Calculated properties

Calculations on the recoil ejection of Br from the surface of initially clean a-HfO₂ carrying 7.5 HBr per square nanometre (kick along the outward normal to the Br atom, which has no covalent bonds to the surface and lies 2.23 Å below the highest atom, 1.19 nm² cell at 0 K, one trajectory after a recoil of 5.44 eV) with r2SCAN molecular dynamics (remark: a learned potential made the glass) yield a kinetic energy of the Br along the normal (at 119.8 fs) of 2.22 eV, a kinetic energy of the Br along the normal (at 142.3 fs) of 2.00 eV and a kinetic energy of the Br along the normal (at 164.8 fs) of 1.84 eV.